Computed values

- CP2Sc6Se3 (space group C2/m, #12), (100) surface, outermost layer ScPSe, subsurface Sc: r²SCAN vacuum work function 3.56 eV
- Pa3Sb4 (space group I-43d), (100) surface, ending in half a plane of Pa over 2 Sb: r2SCAN+rVV10 vacuum work function 3.77 eV
- Mg2Rh3Te (space group P-3m1, #164), (0001) surface, outermost layer Rh, subsurface Te: r²SCAN vacuum work function 4.24 eV
- Au2GdSi2 (space group I4/mmm, #139), (101) surface, outermost layer a half layer of Gd, subsurface Au: r²SCAN vacuum work function 3.38 eV